Compound & Symmetry & Case & Functional & Remark & Result \\
\hline
bare m-HfO2(001) surface & - & surface Hf atom (bonded to 4 O, and to 3 F of the adsorbate; 0.8 Å below the adsorbate-free surface's top heavy atom) beside reacted MoF6 (split into F4Mo (on Hf and O) and 2 × F (on Hf)), coverage 0.95 per nm² & HSE06 ΔSCF on r²SCAN+rVV10 geometries & its lab check passed, but had no case like this; the surface is metastable, as it has a lower form; other products may be lower; less sure for a transition metal in a compound & Hf 4f7/2 chemical shift referenced to the substrate's own Hf 4f7/2 line 0.32 eV \\
1L-NbOBr2 in the NbOI2-type phase & - & at -1% biaxial strain, relaxed from a polar start & HSE06 on r²SCAN+rVV10 geometries & not checked against measurements & valence band maximum relative to the vacuum above (at X) -6.480 eV; energy of the conduction band bottom at Y with the top-side vacuum level set to zero -4.689 eV \\
amorphous InGaZnO4 & - & O atom (neighbours Ga at 1.84 Å (which has 4 O), Zn at 1.93 Å (4 O), Zn at 2.04 Å (4 O); 2.97 Å from the defect) at an O vacancy holding one H (charge -1; as H on metal; the missing O was bonded to 1 Ga and 3 Zn; nearest metals Zn at 1.6 Å, Zn at 1.8 Å, Ga at 1.9 Å, Zn at 2.0 Å and In at 3.4 Å) & r²SCAN & not checked against measurements; a learned potential made the glass; metals trap two of the electrons, and in HSE06 such forms are almost never as stable as charge +1; without the cell's charged background, about 0.2 eV higher per unit of positive charge; with the core hole its sign may differ & initial-state O 1s core-level shift (CLS) from the mean O binding energy in the defect-free film -0.28 eV; initial-state chemical shift of the O 1s XPS binding energy from the same atom's defect-free value -0.45 eV \\
an O vacancy near the interface of Al2O3 on As-terminated In0.5Ga0.5As(001) & - & 1.3 Å into the amorphous Al2O3 from interface 2, the lower As-terminated (001) face of In0.5Ga0.5As against Al2O3, at a site bonded to 3 Al & HISS & one site in one model; includes a wider rearrangement of the stack; not converged with the cell's size; a lower structure may be missing; the same calculation in HSE06 missed its lab check & E_t − E_v (+2/0), In0.5Ga0.5As 0.54 eV \\
Cu(100) (clean surface) & - & ordered monolayer of the thiol C11H25NS (R-SH → RS* + ½ H2, R = 11-aminoundecyl), 4.51 molecules per nm², 2 per cell & rev-vdW-DF2 & not checked against measurements; without the metal adatoms that real thiolates bind & per-molecule reaction energy ΔE_r (from the uncoated surface and gaseous reactant, ΔE_r < 0 favorable) -2.39 eV; reaction energy per unit area relative to the uncoated surface and gas-phase molecules (negative = favorable) -10.8 eV/nm² \\
interfacial B in the Cu(111)/Al2O3(0001) coincidence interface (alpha polymorph of Al2O3, Al-terminated) & - & most stable site, one solute atom per 0.72 nm², matched at 13:4 surface cells, rotated by 13.9°, Al2O3 strained by -4.2% and -4.2% & r²SCAN & an idealized interface, with no sites tried inside the Al2O3; a lower, rearranged form isn't counted & shortest B-O distance from the solute 1.48 Å; atoms-in-molecules (AIM) charge of the B solute atom 1.75 e; Voronoi atomic volume of segregated B 7.6 Å3 \\
reactant complex of the gas-phase ligand exchange Ir(CH2CHCHCH2)Cp + AlCl3 → Ir(CH2CHCHCH2)Cl + AlCpCl2 & - & singlet & ωB97X-D3(BJ) & - & Al-C bond distance (bond that forms during the reaction) 2.91 Å; Al–C Mayer BO (bond made in the reaction) 0.05 \\
α-cristobalite SiO2(101) surface with 4.9 single silanol groups per nm² & - & I atom (bonded to Ta; one of 5 alike) of intact adsorbed TaI5, coverage 0.61 per nm² & r²SCAN ΔSCF on r²SCAN+rVV10 geometries & its lab check passed, but had no case like this & binding energy E_b of the iodine 3d5/2 level with respect to the vacuum level of the surface without adsorbates (calibrated to one measured line) 625.26 eV \\
MoC & P-6m2 & Ni migration by the vacancy mechanism, on C's site, paired with a vacancy of C, rich limits set by the pure elements or spontaneous vacancies, ignoring other compounds & PBEsol on r²SCAN geometries & the same calculation in r2SCAN missed its lab check; diffusion in real samples may be far faster & activation energy of diffusion with equilibrium vacancies, Mo-rich 3.23 eV; activation energy of diffusion with equilibrium vacancies, C-rich 3.68 eV \\
GeS2 with an amorphous structure & - & reaction Ge-S + HCl → Ge-Cl + H-S of one molecule with one Ge-S bond, at one 2.34 Å bond picked for a low transition state, with the attacked Ge bonded to 2 S, and the leaving S to 2 Ge at an angle of 83° to the bond, before the molecule comes & r²SCAN+rVV10 & a learned potential made the glass & Bader charge on Ge at the site of attack 0.88 e; Bader charge q(S) of the leaving atom -0.77 e \\
extra Ag atom in PSG with P:Si = 1:8 & - & charge 0, mean over cells & r²SCAN & the glass is a bond-switching model & Bader charge of silver (Ag) at the beginning of the diffusion hop 0.12 e; total magnetisation at the starting point of the migration path 1 μB; minimum Ag–neighbour separation at the beginning of the migration path 2.89 Å; lattice strain energy of the amorphous network before the migration jump 0.01 eV \\
gaseous AlMe2(OCH2CF3) & - & name: dimethyl(2,2,2-trifluoroethoxo)aluminium & G0W0@ωB97X-D3(BJ)//ωB97X-D3(BJ) & not checked against measurements & electron binding energy of occupied level 20, numbered downward from the highest with degenerate levels taken together 40.9 eV \\
IrAl & Pm-3m & diffusion of interstitial He & r²SCAN + harmonic transition-state theory & not checked against measurements; the real crystal is probably full of vacancies, unlike this ideal one; most of the impurity would be trapped at vacancies, so a measured diffusivity would be lower & log10 of the diffusion coefficient in m²/s at 100 °C -18.4; log10 of the diffusion coefficient in m²/s at 400 °C -12.9; log10 of the diffusion coefficient in m²/s at 800 °C -10.3; activation energy for diffusion from the Arrhenius slope at 400 °C 0.91 eV; base-10 logarithm of the Arrhenius prefactor for diffusion in m²/s at 400 °C -6.0 \\
wurtzite aluminum nitride & P6_3mc & O replacing N adjacent to Si replacing Al, charge -1, spin 1/2, about Cs symmetry, nucleus: Al with 4 N at 1.88 to 1.90 Å, 3.26 Å from the atom with the most spin, mean of 2 alike & PBEsol on HSE06 geometries & the isotropic part lacks core polarization & a_iso(²⁷Al) 27.5 MHz; ²⁷Al dipolar hyperfine coupling b (A_∥ = a_iso + 2b) 1.84 MHz \\
Co on Si's site near the interface of pseudomorphic Si0.75Ge0.25 on Si(001) & - & 2.1 Å into the Si0.75Ge0.25 from interface 1, at a site bonded to 4 Si & TASK & one site in one model; one charge is only metastable; not converged with the cell's size & E_t − E_v (+1/0), Si0.75Ge0.25 -0.01 eV \\
gaseous triaz & - & name: the neutral radical of the 1,3-diisopropyltriazenido ligand & G0W0@ωB97X-D3(BJ)//ωB97X-D3(BJ) & not checked against measurements & electron binding energy of occupied level 25, numbered downward from the highest with degenerate levels taken together 28.3 eV; electron binding energy of occupied level 26, numbered downward from the highest with degenerate levels taken together 32.7 eV \\
regular Hf–O bond near the HfO2/Si(001) interface & - & 1.7 Å into the amorphous HfO2 from interface 1, the upper (001) face of Si against HfO2, total charge 0, reaction: among the atoms of Hf-O + HF, a step that breaks Si-O, O-Hf, O-H and Hf-F and forms Si-F, O-H and O-Hf & RPBE & one path at one site in one model; a more direct path may be much lower; an end point may not be fully relaxed; not checked against measurements & apparent activation energy relative to the separated neutral site and gas-phase HF 2.16 eV \\
platinum adatom on molybdenum (211) & - & - & transition-state theory on RPBE with r²SCAN+rVV10's prefactor & the same calculation in r2SCAN+rVV10 missed its lab check on barriers & hopping rate per path in the second easiest direction at 25 °C 0.00041 s⁻¹; hopping rate per path in the second easiest direction at 100 °C 0.52 s⁻¹; hopping rate per path in the second easiest direction at 250 °C 1800 s⁻¹; hopping rate per path in the second easiest direction at 400 °C 170000 s⁻¹ \\
isolated Mn(ads) on biaxially strained Ti(0001) (ε = −1.5%, compressive) & - & - & transition-state theory on PBEsol & not checked against measurements; the adatom is metastable, as it's lower once it enters or rearranges the surface; a lower route may have been missed; the program warned about an electronic state; functionals disagree on its spin; only a scale, as the barrier is under 3 kT & surface-diffusion hop rate per path, lowest-barrier direction, 250 °C 3.2e+11 s⁻¹; surface-diffusion hop rate per path, lowest-barrier direction, 400 °C 5.9e+11 s⁻¹ \\
amorphous InGaO_x (In/Ga = 1/2) & - & Ga atom (with a share of the trapped electrons; neighbours O at 1.90, 1.93 and 1.94 Å; nearest metal Ga at 2.62 Å; 1.71 Å from the defect) at an O vacancy with one H 2.3 Å away (charge -1; as H on metal; the missing O was bonded to 1 In and 3 Ga; the metals nearest to the vacant site are Ga at 1.6 Å, Ga at 1.7 Å, Ga at 2.3 Å, In at 2.7 Å and Ga at 3.3 Å) & HSE06 ΔSCF on r²SCAN geometries & not checked against measurements; a learned potential made the glass; metals trap two of the electrons, and in HSE06 such forms are almost never as stable as charge +1; without the cell's charged background, about 0.2 eV higher per unit of positive charge & core-electron binding energy shift ΔCEBE of Ga 2p from the Ga mean in the defect-free film -0.25 eV \\
[Te(H3SiO4)(OH)3](aq) & - & seesaw, singlet, ligand bound by 1 O, protonated at O ×3; ligand, in any protonation state: silicate & B3LYP-D4/C-PCM with no outer waters & - & largest harmonic wavenumber 3813 cm-1 \\
reaction Ir(Me-amd)(CO)2* + O* → Ir(CO)2* + CH3NC(CH3)(O)NCH3* on Ir(111) precovered with 7.4 O per nm² & - & 1.61 nm² cell, Me-amd: N,N'-dimethylacetamidinate & harmonic transition-state theory on r²SCAN+rVV10//rev-vdW-DF2 & the same calculation in rev-vdW-DF2 missed its lab check on clean surfaces' barriers; the barrier may be too high, as the path starts above the reactants' lowest state; a lower path may have been missed; only an estimate, as no saddle converged; may be too fast, as any rise to the separated fragments isn't counted & log10 of the site-normalized forward rate constant in s⁻¹ at unit coverages, 200 °C -8.9; log10 of the site-normalized forward rate constant in s⁻¹ at unit coverages, 300 °C -4.6; log10 of the site-normalized forward rate constant in s⁻¹ at unit coverages, 400 °C -1.5 \\
a-InGaZnO (In:Ga:Zn = 1:2:1) & - & Ga atom (bonded to 4 O at 1.80 to 1.92 Å), defect-free, quenched sample 7 & HSE06 on r²SCAN geometries & such values missed their lab check; a learned potential made the glass; the sign means little, as η is near 1 & ⁷¹Ga C_Q -19.2 MHz \\
combined attack of H3PO4(aq) and H3O⁺(aq) that cleaves the Si–N bond in silicon nitride modeled as the cluster Si(NHSiH3)2F-NHSiH3 & - & 3 further explicit waters, etchant at 1 mol/L, its parts already together, associative path & ωB97M-V/SMD//B3LYP-D4 & this method missed its lab check; the change with temperature is unreliable; ωB97M-V's Si-N barriers are far below those from measured etch rates & activation free energy at 80 °C (largest rise from the reactants or any earlier minimum) 39.9 kJ/mol; per-bond log10 TST rate (rate in s⁻¹) for 1 M preassociated etchant at T = 80 °C 7.0; activation free energy at 160 °C (largest rise from the reactants or any earlier minimum) 55.9 kJ/mol; per-bond log10 TST rate (rate in s⁻¹) for 1 M preassociated etchant at T = 160 °C 6.2 \\
diffusion of the pair of substitutional Cu and a vacancy on Si sites along the (211) twin boundary in C11b MoSi2 & - & - & r²SCAN & not checked against measurements & defect formation energy at the boundary minus that of the same defect in bulk MoSi2 -1.89 eV \\
monoclinic ZrO2 & P21/c & Al on Zr's site next to Cl on O's site, charge +1, spin 1/2, on the O site with 3 Zr at a mean 2.09 Å, about C1 symmetry, nucleus: O with 3 Zr at 2.06 to 2.15 Å, 2.73 Å from the atom with the most spin & PBEsol on HSE06 geometries & this charge is never the stable one & isotropic hyperfine parameter a for ¹⁷O -1.31 MHz; anisotropic part b of the ¹⁷O hyperfine interaction (A∥ = a_iso + 2b) -4.92 MHz; quadrupolar coupling constant χ of oxygen-17 -0.34 MHz; atomic spin population (Voronoi partitioning) 0.029 electrons \\
bare NiSi(010), in the setting Pnma, whose b is the shortest axis & - & intact adsorbed SiMe3(NHSiMe3), coverage 0.44 per nm² & r²SCAN on r²SCAN+rVV10 geometries & the thin slab distorts; the surface is metastable, as it has a lower form; at best metastable, as a reacted form is lower & work function with the adsorbate present 3.76 eV \\
TS1 for aqueous H2O2 oxidation of the In-P bond in the InP cluster In(OH)2(H2O)-PH2 & - & no further explicit waters, etchant at 1 mol/L, multistep oxidation; at this point: 2 H transfers & B3LYP-D4/C-PCM & - & In–P(leaving group) distance 2.532 Å; imaginary frequency (absolute value) 578 cm-1 \\
slab of Ge(111) whose top-layer atoms are each capped with one H & - & etch step (*Ge)2GeF2 + HF(g) + H2O(g) → (*Ge)GeF3 + *GeH + H2O(g) (HF breaking the Ge-Ge back bond, with H2O as the proton's relay; once the site has reacted with 1 HF), 1.25 nm² cell & HSE06-D3(BJ)//r²SCAN+rVV10 & r2SCAN+rVV10 missed its lab check on barriers; a lower path may exist & activation energy E_a with respect to the adsorbed reactant state 2.16 eV; transition-state energy relative to the separated reactants 1.24 eV; activation energy of the reverse reaction starting from the adsorbed products 1.39 eV \\
a-InGaZnO (In:Ga:Zn = 1:4:1) & - & 18 O atoms (those within 4 Å of the defect) at an O vacancy holding one H (charge -1; as H on metal; the missing O was bonded to 1 In and 2 Ga; nearest metals In at 1.8 Å, Ga at 1.8 Å, Ga at 2.4 Å, Ga at 3.2 Å and Ga at 3.3 Å) & r²SCAN & not checked against measurements; a learned potential made the glass; metals trap two of the electrons, and in HSE06 such forms are almost never as stable as charge +1; without the cell's charged background, about 0.2 eV higher per unit of positive charge & mean initial-state chemical shift in O 1s binding energy with respect to the same sites in the defect-free host -0.06 eV \\
chromium adatom on niobium (110) & - & - & RPBE & the same calculation in r2SCAN+rVV10 missed its lab check on barriers & minimum activation energy for surface diffusion by hopping 0.219 eV \\
Si_Pd in a-Pd80Si20 & - & mean over sites & RPBE on r²SCAN geometries & the same calculation in r2SCAN missed its lab check; a learned potential made the glass; some hops differ from the host atom's; only 2 sites gave a value; sites were chosen for an easy hop of the host's atom & vacancy-hop activation energy relative to Pd self-diffusion (migration barrier difference minus binding energy) -0.40 eV \\